DFT results

RhPt8Al2(001) (space group C2/m, no. 12), t_film = 5.9 Å | WC (remark: doubtful: it includes the strain energy of another functional's geometry) | E_surf: 2.14 J/m2
A-type Ho2O3 | PBEsol+SOC (remark: not the ground state) | total magnetic moment per atom: 1.55 μB/atom
Nb3Te4 (space group P63/m), Se substituting for Te (6-fold site), 1 in 16 | BEEF-vdW | mean density of states in a window of roughly ±0.4 eV centred on EF: 0.452 states/eV per atom
Nb2V3Mo2(0001) (space group R-3m, no. 166), t_film = 18.7 Å | SOGGA | mean density of states in a window of roughly ±0.2 eV centred on EF: 1.238 states/eV per atom
Pd6CuAl2(100) (space group Fmmm, no. 69), t_film = 4.0 Å | BLYP (remark: doubtful: it includes the strain energy of another functional's geometry) | E_surf: 1.03 J/m2
Li2MgSnSe2S2 (space group Pc, no. 7) | PBE0 | calculated band-gap energy: 3.91 eV
TiV2Mo, (110) film, about 9 Å thick, with Hf for the outermost Ti | DFT (PBEsol) | work function: 4.40 eV
Ba2TiFeO6 (space group Fm-3m, no. 225) | GAM | mean density of states in a window of roughly ±0.4 eV centred on EF: 0.268 states/eV per atom | spin polarization near the Fermi level: 43.92 % | largest single-site spin moment (m_max): 3.478 μ_B